DFT results

compound	symmetry	case	functional	result
SnSb2Te4	-	2D sheet, +2.4% biaxial strain in its plane	GGA-PBE	mean nearest-neighbour (NN) spacing 3.104 angstrom; distance between the outermost atomic planes 10.88 angstrom; smallest first-neighbour distance of tin 3.189 angstrom; first-shell Sn bond distance (max.) 3.189 angstrom
KAlTe2	I4/mcm, No. 140	-2% biaxial strain in the (001) plane	BLYP+D3	computed minimum direct band gap 1.747 eV